FeRu4AlB2 (P-6m2) | DFT-r2SCAN | crystallographic density Dx 8.93 g/cm^3 | ΔE vs. competing phases 161 meV per atom | E_coh 5.94 eV per atom | density of states at the Fermi level 0.48 per eV per atom
Y2MgSiO6 (P21/c) | r2SCAN+U | computed minimum vertical gap between the valence and conduction bands 5.50 eV
HfNbMoAu (P4/nmm) | DFT-r2SCAN | bulk modulus B 180 GPa
AgCuHgSiS4 (I-4) | DFT-r2SCAN | computed E_gap 0.62 eV